1. Li2PtF6 (P42/mnm), (100) surface, 4.6 Å film: HISS electron affinity χ 6.93 eV
2. ScIrGa (Pnma), (100) surface, 6.3 Å film: optB86b-vdW (remark: doubtful: it includes the strain energy of another functional's geometry) surface energy 1.70 J m⁻²
3. Mg₅MnS₆ (C2/m), Bi at the Mn position, site fraction 1/4: r²SCAN largest atomic spin magnetic moment 4.495 μB
4. PbGeTeO₆(112̄0) slab (P312), 7.7-Å-thick slab: r²SCAN electron affinity χ 4.61 eV